First-principles data

When a (001)-oriented film of TiGe (thickness ≈ 9 Å, Zr substituted for the outermost Ti) is calculated with MS1, the work function is 3.44 eV. We ran vdW-DF3-opt1 on the orthorhombic VCoNi$_2$Si$_5$(0 1 0) surface (space group Imm2) (7.6 Å thick film) and found that its work function is 4.93 eV. We ran HSE on the tetragonal Pd$_3$Ni(1 0 0) surface (space group I4/mmm) (7.6 Å thick film) and found that its work function is 4.80 eV. When the monoclinic Ti$_4$Nb$_2$CN$_5$(1 0 0) surface (space group C2/m) (4.5 Å thick film) is calculated with HSEsol, the work function is 3.02 eV.